Calculated properties

PBEsol on r2SCAN geometries predicts that Ir impurity in intermetallic OsAl (Pm-3m, no. 221) (rich limits set by the pure elements or spontaneous vacancies, ignoring other compounds) (remark: the same calculation in r2SCAN missed its lab check; this route is in doubt) has an equilibrium activation energy of diffusion by Os vacancies, from its most stable site (Os-rich) of 4.41 eV, an equilibrium activation energy of diffusion by Al vacancies, from its most stable site (Os-rich) of 8.42 eV, an equilibrium activation energy of diffusion by Os vacancies, from its most stable site (Al-rich) of 3.71 eV and an equilibrium activation energy of diffusion by Al vacancies, from its most stable site (Al-rich) of 10.54 eV.